First-principles data

DFT-LDA run on Br2Hg5O4 [Ibam], aluminum replacing mercury (site 1 of 3), 1 in 20 (remark: doubtful: it includes the strain energy of another functional's geometry) finished: energy of substitution = -5.35 eV
DFT-LDA run on Ba4Nb2O9 [P6_3/m], cesium replacing barium (site 3 of 3), 1 in 8 (remark: doubtful: it includes the strain energy of another functional's geometry) finished: energy of substitution = 4.39 eV
HSE06 hybrid DFT run on PtSe8Sn2Ti [P3m1], tantalum replacing tin (site 1 of 2), 1 in 6 (remark: doubtful: it includes the strain energy of another functional's geometry) finished: energy of substitution = -1.24 eV
MACE-MPA-0 (machine-learned potential) run on Y2Rh3Au [R-3m], Cd substituting for Au, 1 in 4 finished: energy of substitution = 0.80 eV
DFT (PBEsol) run on Ga4Sb2SeSn [I-42m], bismuth replacing antimony, 1 in 10 finished: energy of substitution = 0.40 eV
SOGGA run on M-type GdO4Ta [C2/c], lanthanum replacing gadolinium, 1 in 4 (remark: doubtful: it includes the strain energy of another functional's geometry) finished: energy of substitution = 0.12 eV
DFT-LDA run on A15 AuV3 [Pm-3n], iron replacing vanadium, 1 in 24 (remark: doubtful: it includes the strain energy of another functional's geometry) finished: energy of substitution = 0.28 eV
r2SCAN+SOC run on Sr2Zn4Ga3Ge [C222], In substituting for Ga (4-fold site), 1 in 9 (remark: doubtful: it includes the strain energy of another functional's geometry) finished: energy of substitution = 0.14 eV
SCAN+rVV10 run on As2La4SbTe [P2/m], bromine replacing tellurium, 1 in 4 (remark: doubtful: it includes the strain energy of another functional's geometry) finished: energy of substitution = -0.22 eV
r2SCAN+rVV10 run on PtTe [R-3m], beryllium replacing platinum, 1 in 14 finished: energy of substitution = 1.40 eV
DFT (PBEsol) run on HgMgP4Sn2 [I-4], arsenic replacing phosphorus, 1 in 16 finished: energy of substitution = 0.05 eV
DFT (PBEsol) run on Ba2RuRhGe2 [P-4m2], Pt substituting for Rh, 1 in 4 finished: energy of substitution = -0.16 eV